r2SCAN + T-matrix and Boltzmann transport gives hafnium on the silicon site in 4H-SiC (4H polytype, quasi-cubic (k) Si site, neutral, averaged over directions) (remark: this method missed its lab check) a concentration of defects at which the phonon thermal conductivity at 300 K falls by 10% of 1e+18 per cm³ and a concentration of defects at which the phonon thermal conductivity at 300 K falls by 50% of 3.1e+19 per cm³.